When the gas-phase dissociative ionization e⁻ + SiMe(NHMe) → SiMe⁺ + NHMe + 2 e⁻ is calculated with r2SCAN-D4//ωB97X-D3(BJ) (remark: not checked against measurements), the 0 K thermochemical threshold energy is 11.25 eV. When the gas-phase dissociative electron attachment e⁻ + GeMe3(NSi2H6) → GeMe3⁻ + NSi2H6 is calculated with r2SCAN-D4//ωB97X-D3(BJ) (remark: not checked against measurements), the 0 K thermochemical threshold energy is 2.75 eV. We ran ωB97M-V//ωB97X-D3(BJ) on MoI⁻ formation by electron attachment to gas-phase MoI2 with loss of a neutral iodine atom (remark: not checked against measurements) and found that its 0 K thermochemical threshold energy is 1.07 eV. We ran CCSD(T)//ωB97X-D3(BJ) on the gas-phase dissociative electron attachment e⁻ + Mo(allyl)(CO) → Mo(allyl)⁻ + CO (remark: not checked against measurements; some of this molecule's thresholds have a large triples correction; a ground state's spin is unsure) and found that its 0 K thermochemical threshold energy is 0.90 eV.